Simulation summary

SCAN+rVV10 predicts that Kr (space group P63/mmc) (at 3 GPa) has a computed bandgap of 8.29 eV. When Kr (solid, Fm-3m) at ambient pressure is measured, the band gap is 11.7 eV. r²SCAN gives Al₄AsSb₃ (space group P4̄m2) (uniaxially strained by +2% along [100], zero transverse strain) a computed minimum direct energy gap of 1.132 eV. r²SCAN gives MoSi2-type AlAu₂ (ε_[110] = +1.6%, uniaxial) (remark: without LO-TO splitting) a highest optical phonon frequency at Γ of 202 cm⁻¹. GGA-PBEsol predicts that MoRu3Si2 (space group P4/mmm) (remark: without LO-TO splitting) has a highest optical phonon frequency at Γ of 430 cm⁻¹.